Calculated properties

GaAs in No. 216, ordered substitutional alloy with Al occupying 1/4 of the Ga sites, P-43m Ga3AlAs4 cell, zero net charge, [111] tensile loading, transverse and shear stresses relaxed / r²SCAN / shortest Ga-As distance (among the unstrained crystal's neighbours, at the highest stress) 2.47 Å / longest Ga-As distance (among the unstrained crystal's neighbours, at the highest stress) 2.83 Å / shortest Al-As distance (among the unstrained crystal's neighbours, at the highest stress) 2.48 Å / longest Al-As distance (among the unstrained crystal's neighbours, at the highest stress) 2.75 Å